Calculations on an O atom (bonded to 2 In and 1 Ga; 3.42 Å from the defect) at an O vacancy holding two H (charge +2; as one H on metal and a hydroxyl; the missing O was bonded to 1 In and 2 Ga; nearest metals Ga at 1.9 Å, Ga at 2.1 Å, In at 2.3 Å, Zn at 2.9 Å and Zn at 3.1 Å) in am-InGaZnO4 with HSE06 on r²SCAN geometries (remark: such values missed their lab check; a learned potential made the glass; includes a lasting rearrangement of the glass) yield a ¹⁷O quadrupole coupling C_Q (eQV_zz/h) of 4.62 MHz.